Simulation summary

According to RPBE, Cu at the coincidence boundary between Rh (111) and TiN (001) (one solute atom per 1.00 nm², with TiN strained 2.4% and -0.8% to fit a 16:11 surface-cell match at 4.3° rotation) (remark: not checked against measurements; an idealized interface, with no sites tried inside the TiN) has a minimum segregation energy over all sites, relative to a substitutional site in bulk Rh (negative if bound) of -0.22 eV.

According to r²SCAN, W solute at the Σ7(321)[-111] STGB of fcc Rh (solute swapped for a Rh atom 1.9 Å from the plane of the boundary, one per 0.81 nm² of boundary area) (remark: this method missed its lab check) has a segregation energy relative to a substitutional site in bulk Rh (negative = favorable segregation) of 0.08 eV.